Simulation summary

Within r2SCAN+rVV10 with HSE06 band edges, monolayer MoSSe stacked on monolayer Mo<sub>0.25</sub>W<sub>0.75</sub>Se<sub>2</sub> is found to have a conduction band discontinuity ΔE<sub>c</sub> (positive if higher in the top layer) of -0.0562 eV.